sapphire (aluminum oxide), (Zr_Al–F_O) defect complex, lowest-energy configuration for each charge state
functional: DD-r2SCAN
remark: the supercell may bias an open shell's anisotropy; not checked against measurements
lowest principal value of the elastic dipole (positive if it expands the crystal) (charge +1, Fermi level at the valence band top): 18.0 eV
middle principal value of the elastic dipole (positive if it expands the crystal) (charge +1, Fermi level at the valence band top): 20.0 eV
highest principal value of the elastic dipole (positive if it expands the crystal) (charge +1, Fermi level at the valence band top): 29.8 eV

4H-SiC (space group P63mc), B on Si's site next to a vacancy of Si, in its lowest form at each charge
functional: r²SCAN
remark: the spin is unsure; not checked against measurements
lowest principal value of the elastic dipole (positive if it expands the crystal) (charge -1, Fermi level at the valence band top): -9.2 eV
middle principal value of the elastic dipole (positive if it expands the crystal) (charge -1, Fermi level at the valence band top): -2.5 eV
highest principal value of the elastic dipole (positive if it expands the crystal) (charge -1, Fermi level at the valence band top): -1.5 eV

baddeleyite-type hafnia, (Cu_i–Sr_Hf) defect complex, lowest-energy configuration for each charge state
functional: DD-r2SCAN
remark: the supercell may bias an open shell's anisotropy; not checked against measurements
lowest principal value of the elastic dipole (positive if it expands the crystal) (charge 0): 18.7 eV
middle principal value of the elastic dipole (positive if it expands the crystal) (charge 0): 23.7 eV
highest principal value of the elastic dipole (positive if it expands the crystal) (charge 0): 35.9 eV

diamond cubic Si (space group Fd-3m), Bi on Si's site next to interstitial F, in its lowest form at each charge
functional: HSE06
lowest principal value of the elastic dipole (positive if it expands the crystal) (charge 0): 13.8 eV
middle principal value of the elastic dipole (positive if it expands the crystal) (charge 0): 13.8 eV
highest principal value of the elastic dipole (positive if it expands the crystal) (charge 0): 14.1 eV

zincblende zinc selenide, V_Zn, lowest-energy configuration for each charge state
functional: HSE06
remark: not checked against measurements
lowest principal value of the elastic dipole (positive if it expands the crystal) (charge -1, Fermi level at the valence band top): -6.3 eV
middle principal value of the elastic dipole (positive if it expands the crystal) (charge -1, Fermi level at the valence band top): -2.4 eV
highest principal value of the elastic dipole (positive if it expands the crystal) (charge -1, Fermi level at the valence band top): -2.4 eV

β-Ga2O3 (space group C2/m), Fe on Ga's site next to S on O's site, in its lowest form at each charge
functional: HSE06
remark: the supercell may bias an open shell's anisotropy; not checked against measurements
lowest principal value of the elastic dipole (positive if it expands the crystal) (charge +2, Fermi level at the valence band top): 4.8 eV
middle principal value of the elastic dipole (positive if it expands the crystal) (charge +2, Fermi level at the valence band top): 18.0 eV
highest principal value of the elastic dipole (positive if it expands the crystal) (charge +2, Fermi level at the valence band top): 21.7 eV

disilicon dinitride oxide (space group Cmc2_1), (P_Si–B_Si) defect complex, lowest-energy configuration for each charge state
functional: r²SCAN
remark: the pair may not be bound; not checked against measurements
lowest principal value of the elastic dipole (positive if it expands the crystal) (charge -2, Fermi level at the valence band top): -7.0 eV
middle principal value of the elastic dipole (positive if it expands the crystal) (charge -2, Fermi level at the valence band top): 2.3 eV
highest principal value of the elastic dipole (positive if it expands the crystal) (charge -2, Fermi level at the valence band top): 9.4 eV

alpha-quartz silica, (Hf_Si–B_Si) defect complex, lowest-energy configuration for each charge state
functional: HSE06
remark: not checked against measurements
lowest principal value of the elastic dipole (positive if it expands the crystal) (charge -1, Fermi level at the valence band top): -3.3 eV
middle principal value of the elastic dipole (positive if it expands the crystal) (charge -1, Fermi level at the valence band top): 0.6 eV
highest principal value of the elastic dipole (positive if it expands the crystal) (charge -1, Fermi level at the valence band top): 7.8 eV